DFT results

AgAlSeS [I2_12_12_1, no. 24] by WC (remark: doubtful: it includes the strain energy of another functional's geometry) -> E_mix (ref. AgAlSe2 and AgAlS2, both I-42d) 4.788 meV atom⁻¹